CaMn$_3$(CO$_3$)$_4$ in R32, no. 155 was studied in r²SCAN+U, where its ΔH$_f$ equals -2.0 eV/atom. As$_2$S$_5$ in C2/c, no. 15 was studied in r²SCAN+rVV10 shifted to the HSE06 gap, where its computed absorption onset relative to the band gap equals 0.11 eV, its photon energy at which the direct absorption coefficient reaches 10 μm⁻¹ equals 2.42 eV, its direct optical absorption coefficient α at λ = 589 nm equals 0.00 per μm and its ideal PCE at 0.5 μm absorber thickness (direct transitions only) equals 15.6 %. In$_2$HfF$_6$ in P$\bar{3}$m1, no. 164 was studied in r²SCAN+rVV10, where its valence-band separation E$_{v1}$ − E$_{v2}$ equals 0.73 eV. Ce$_2$PuSb$_2$N$_2$ in C2/m, no. 12 was studied in DFT-r2SCAN, where its m$_h$* (6° from c) equals 1.5 m_e, its hole eff. mass (b direction) equals 2.2 m_e and its m$_h$ at 6° to the (100) plane normal equals 19 m_e. Mg$_5$ZnGa$_4$ in P4/mmm, no. 123 was studied in DFT-r2SCAN, where its electron occupation of the 3d subshell per zinc atom equals 10, its normalized first moment of the occupied Zn 3d projected density of states about E$_F$ equals -7.72 eV, its electron occupation of the 4s subshell per gallium atom equals 1.6, its normalized first moment of the occupied Ga 4s projected density of states about E$_F$ equals -5.98 eV, its electron occupation of the 4p subshell per gallium atom equals 2.8 and its normalized first moment of the occupied Ga 4p projected density of states about E$_F$ equals -3.06 eV. YScAl$_4$ in F$\bar{4}$3m, no. 216 was studied in DFT-r2SCAN, where its intensity reflection coefficient at 450 nm equals 55 %, its intensity reflection coefficient at 550 nm equals 63 %, its intensity reflection coefficient at 633 nm equals 63 % and its intensity reflection coefficient at 650 nm equals 62 %. Within DFT-r2SCAN, the 193Ir Mössbauer spectrum of ScZr$_3$Ir$_4$ in Pmmm, no. 47 is found to have a mean IS (vs. metallic Ir) of 1.28 mm/s. NiCu$_3$ in R$\bar{3}$m, no. 166 was studied in DFT-r2SCAN, where its volume dependence of the magnetic moment, ∂ln m/∂ln V equals 1.93 and its bulk modulus (K) equals 178 GPa. Within DFT-r2SCAN, yavapaiite-type BaTi(PO$_4$)$_2$ is found to have an electron occupation of the 2p subshell per oxygen atom of 5.0 and a centroid of the occupied O 2p PDOS (E$_{VBM}$ = 0) of -2.66 eV. Tl$_3$TaSeS$_3$ in R3m, no. 160 was studied in r²SCAN + SOC, where its spin splitting of the valence band equals 0.00 meV, its valence-band spin-splitting strength α$_v$ equals 0.18 eV Å, its SOC-induced conduction-band spin splitting equals 35 meV and its spin-splitting strength α in the conduction band equals 0.36 eV Å. Within DFT-r2SCAN, BaPtSi in P213 is found to have a ΔH$_f$ of -1.1 eV/atom. Within DFT-r2SCAN, Ni$_2$As in P4/nmm, no. 129 is found to have an electron occupation of the 3d subshell per nickel atom of 8.9, a normalized first moment of the occupied Ni 3d projected density of states about E$_F$ of -2.20 eV, an electron occupation of the 4s subshell per arsenic atom of 1.7, a normalized first moment of the occupied As 4s projected density of states about E$_F$ of -12.60 eV, an electron occupation of the 4p subshell per arsenic atom of 3.8 and a normalized first moment of the occupied As 4p projected density of states about E$_F$ of -5.28 eV.